Computed values

BPSG dielectric containing three boron and two phosphorus atoms per 14 silicon atoms (represented by Si$_{28}$B$_{6}$P$_{4}$O$_{75}$), reaction B-O + H2S → B-SH + H-O of one molecule with one B-O bond, one site selected for a low-lying product, d(B–O) = 1.36 Å, ∠B–O–Si = 149°, attacked B with 3 O neighbors, leaving O with 1 B and 1 Si by r²SCAN+rVV10 (remark: barely checked against measurements; the glass is a bond-switching model; probably about 0.2 eV too low, to judge by coupled cluster on molecules) => E$_{TS}$ (vs. free gas + empty glass) 1.43 eV, activation energy E$_{a}$ from the lowest-energy pre-reaction state at the bond 1.77 eV
silicon-rich hydrogenated amorphous silicon nitride (SiN:H) with 13% H (modelled as Si52N56H16), reaction Si-N + HBr → Si-Br + H-N of one molecule with one Si-N bond, lowest found in a search over such bonds by PBE0-D3(BJ) on r²SCAN+rVV10 geometries (remark: barely checked against measurements; the glass is a bond-switching model; probably about 0.2 eV too low, to judge by coupled cluster on molecules; the molecule may have easier ways to react; the attacked bond doesn't fully break) => E$_{TS}$ (vs. free gas + empty glass) -0.41 eV